Formula; Space group; Case; Functional; Result
monoclinic PtSnSe₃; C2/m, monoclinic; +5.4% shear strain between [100] and [010]; r2SCAN+rVV10; calculated energy band gap 1.01 eV
wolframite InTaO₄; -; -1% uniaxial strain along [100]; LAK; "strain-induced change in total energy 0.668 meV/atom; axial stress under uniaxial loading (tensile positive) -1.558 GPa"